ordered Sn0.25Ge0.75 (R-3m, no. 166), +3% uniaxial strain parallel to [11-20]; DFT-HSE06; E(ε) − E(0): 7.240 meV per atom; uniaxial stress (+ tensile, − compressive): 2.965 GPa
L10 iron platinum (P4/mmm, no. 123), +1% uniaxial strain parallel to [100]; PET-OMat-S (machine-learned potential); E(ε) − E(0): 1.030 meV per atom; uniaxial stress (+ tensile, − compressive): 2.305 GPa
bismuthinite (bismuth trisulfide), -2.4% uniaxial strain parallel to [001]; PET-OMat-S+D3(BJ) (machine-learned potential); E(ε) − E(0): 2.535 meV per atom; uniaxial stress (+ tensile, − compressive): -1.394 GPa
tungstenite (tungsten disulphide) (P6_3/mmc, no. 194), biaxially strained by +1.5% in the (0001) plane; vdW-DF3-opt2; E(ε) − E(0): 6.665 meV per atom; ⟨σ_∥⟩ (tension positive): 4.191 GPa
Cu2ZnSiS2Te2 (C2, no. 5), biaxially strained by -1.5% in the (001) plane; DFT-PBEsol; E(ε) − E(0): 3.349 meV per atom; ⟨σ_∥⟩ (tension positive): -1.693 GPa
intermetallic Cr2Mn (Cmcm, no. 63), biaxially strained by +0.8% in the (010) plane; MEAM (force field); E(ε) − E(0): 1.408 meV per atom; ⟨σ_∥⟩ (tension positive): 2.310 GPa
magnesium scandium hafnium nitride MgSc2HfN4 (P2/m, no. 10), +3% strain along the [100] axis, no transverse cell relaxation; DFT-r2SCAN; E(ε) − E(0): 13.11 meV per atom; uniaxial stress (+ tensile, − compressive): 12.11 GPa
orthorhombic NiGe (Pnma), -3% biaxial strain in the (001) plane, other dimensions held; MACE-MPA-0 (machine-learned potential); E(ε) − E(0): 26.09 meV per atom; ⟨σ_∥⟩ (tension positive): -11.06 GPa
Cd2Hg4STe5 (P3m1), +1.5% uniaxial strain along [1-100]; Stillinger-Weber (force field); E(ε) − E(0): 1.096 meV per atom; uniaxial stress (+ tensile, − compressive): 0.735 GPa
barium disulfide (Immm, no. 71), biaxially strained by +2.4% in the (010) plane; DFT-r2SCAN; E(ε) − E(0): 6.142 meV per atom; ⟨σ_∥⟩ (tension positive): 1.343 GPa
rock-salt hafnium mononitride (Fm-3m, no. 225), biaxially strained by +2% in the (111) plane; PET-OMat-S (machine-learned potential); E(ε) − E(0): 11.50 meV per atom; ⟨σ_∥⟩ (tension positive): 7.855 GPa
lead magnesium tin selenide Pb2MgSnSe4 (P2/m, no. 10), +1.5% uniaxial strain parallel to [010]; DFT-r2SCAN; E(ε) − E(0): 1.174 meV per atom; uniaxial stress (+ tensile, − compressive): 0.939 GPa
indium aluminum gallium antimonide In3Al2GaSb6 (P31m, no. 157), biaxially strained by -0.75% in the (0001) plane; DFT-r2SCAN; E(ε) − E(0): 1.249 meV per atom; ⟨σ_∥⟩ (tension positive): -0.839 GPa
A15-type V3Ge, [001], [110] shear strain component = +1.2%; SevenNet-0 (machine-learned potential); E(ε) − E(0): 0.326 meV per atom; τ_shear: 0.642 GPa
ThSi2-type yttrium disilicide (I4_1/amd, no. 141), (001) biaxial strain, ε_∥ = +1.5%, ε_⊥ = 0; PET-OMat-S (machine-learned potential); E(ε) − E(0): 4.727 meV per atom; ⟨σ_∥⟩ (tension positive): 2.514 GPa
K4SeSO6 (P3m1), -1% biaxial strain in the (0001) plane; DFT (LDA); E(ε) − E(0): 0.816 meV per atom; ⟨σ_∥⟩ (tension positive): -0.770 GPa
HgCdC4N4S4 (I-4, no. 82), +3% strain along the [100] axis, no transverse cell relaxation; DFT (LDA); E(ε) − E(0): 1.566 meV per atom; uniaxial stress (+ tensile, − compressive): 0.866 GPa
LiHg2BSe4 (I-4), +1.5% biaxial strain in the (001) plane; DFT-PBEsol; E(ε) − E(0): 1.959 meV per atom; ⟨σ_∥⟩ (tension positive): 0.908 GPa
delafossite CuGaO2 (R-3m), -0.5% biaxial strain in the (10-10) plane; DFT (LDA); E(ε) − E(0): 0.780 meV per atom; ⟨σ_∥⟩ (tension positive): -2.276 GPa
Sn2AsS (R-3m, no. 166), -3.6% uniaxial strain parallel to [11-20]; DFT-PBEsol (remark: doubtful); E(ε) − E(0): 4.396 meV per atom
TaRuAs (F-43m), +3% biaxial strain in the (111) plane, other dimensions held; SCAN; E(ε) − E(0): 44.91 meV per atom; ⟨σ_∥⟩ (tension positive): 13.06 GPa
Li2MgHgF6 (R3), +3% uniaxial strain along [0001], other dimensions held; MACE-MPA-0 (machine-learned potential); E(ε) − E(0): 2.132 meV per atom; uniaxial stress (+ tensile, − compressive): 1.762 GPa
ReO3-type calcium hexafluorozirconate, biaxially strained by +1.6% in the (001) plane; rMS-RPBEl; E(ε) − E(0): 3.445 meV per atom; ⟨σ_∥⟩ (tension positive): 1.973 GPa
gallium aluminum arsenide Ga2AlAs3 (I-4m2, no. 119), biaxially strained by +1% in the (001) plane; N12; E(ε) − E(0): 1.426 meV per atom; ⟨σ_∥⟩ (tension positive): 1.133 GPa
D022 NbPd3, [110], [001] shear strain component = +1.8%; PET-MAD-S 1.6 (machine-learned potential); E(ε) − E(0): 1.570 meV per atom; τ_shear: 1.850 GPa
AlSiS (R-3m, no. 166), biaxially strained by -0.75% in the (0001) plane; r²SCAN+D3(BJ); E(ε) − E(0): 1.264 meV per atom; ⟨σ_∥⟩ (tension positive): -1.262 GPa
intermetallic TaNi (P4/nmm, no. 129), (001) biaxial strain, ε_∥ = +1.5%, ε_⊥ = 0; PET-MAD-S 1.6 (machine-learned potential); E(ε) − E(0): 8.990 meV per atom; ⟨σ_∥⟩ (tension positive): 6.511 GPa
rock-salt BaO (Fm-3m), +0.5% biaxial strain in the (110) plane; DFT-r2SCAN; E(ε) − E(0): 0.331 meV per atom; ⟨σ_∥⟩ (tension positive): 0.664 GPa
digallium pentatelluride (I4/m, no. 87), +2.25% uniaxial strain parallel to [100]; DFT-PBEsol; E(ε) − E(0): 1.755 meV per atom; uniaxial stress (+ tensile, − compressive): 0.958 GPa
SrLa2S2F4 (I4/mmm, no. 139), biaxially strained by -1% in the (001) plane; AM05; E(ε) − E(0): 1.935 meV per atom; ⟨σ_∥⟩ (tension positive): -1.553 GPa
Ga2Se2Te (I4_1md, no. 109), +1% strain along the [001] axis, no transverse cell relaxation; DFT-r2SCAN; E(ε) − E(0): 0.402 meV per atom; uniaxial stress (+ tensile, − compressive): 0.438 GPa
ordered Sn0.75Ge0.25O2 (P-4m2, no. 115), biaxially strained by +2% in the (110) plane; DFT-r2SCAN; E(ε) − E(0): 6.563 meV per atom; ⟨σ_∥⟩ (tension positive): 4.074 GPa